Crystal, System, Method, Remark, "lg(k/s⁻¹), adsorbed state → TS, at 100 °C", "lg(k/s⁻¹), adsorbed state → TS, at 200 °C", "lg(k/s⁻¹), adsorbed state → TS, at 300 °C", "lg(k/s⁻¹), adsorbed state → TS, at 400 °C"
"OH-terminated α-cristobalite SiO2(101), 4.9 single SiOH/nm²", "reaction O-Fe(C5H5)* + H2O + H2O → O-Fe(OH)* + CpH + H2O (co-reactant's ligand exchange; following O-H* + FeCp2 → O-Fe(C5H5)* + CpH; the grafted Fe is bonded to one O and one OH of the surface), surface cell area 1.63 nm²", transition-state theory on ωB97M-V//r2SCAN+rVV10, r2SCAN+rVV10 missed its lab check on barriers; the products lie above the transition state, -6.7, -2.8, -0.2, 1.6